Calculated properties

| crystal | case | theory | remark | lower bound on log10 of the ratio of the uptake rate on Cl-terminated Si to that on HfO2 at 250 °C | log₁₀ of the Cl-terminated Si to HfO2 uptake-rate ratio at 250 °C (upper limit) |
|---|---|---|---|---|---|
| (2×1)-reconstructed Si(100) with each dimer atom capped by a single Cl compared with amorphous HfO2 bearing 6.7 OH/nm² | initial uptake of MoO2Cl2 after the inhibitor butanethiol (100 Pa; a layer with a one-molecule gap in each cell wherever it stays), precursor gas at 10 Pa | transition-state theory on rev-vdW-DF2//r²SCAN+rVV10 (no better than guessing on published processes) | this method missed its lab check on sticking probabilities; first steps on ideal surfaces, not a film's selectivity; one patch of a glass that a learned potential made; the limits are for a further step that takes 1 s or no time; this approach missed its lab check on selectivity | -15.3 | -7.1 |